First-principles data

Calculations on Rh(CH₂CHCH)/RhAl(110) with mixed Al/Rh termination with rev-vdW-DF2 yield a shortest adsorbate-to-substrate Rh–Al bond distance of 2.37 Å, a shortest bond from adsorbate Rh to surface Rh of 2.74 Å, a shortest adsorbate-to-substrate C–Rh bond distance of 2.11 Å, a Rh–C bond length in the adsorbate of 2.00 Å, a longest carbon-hydrogen bond length in the adsorbate of 1.11 Å and a maximum C–C bond distance in the adsorbate of 1.46 Å.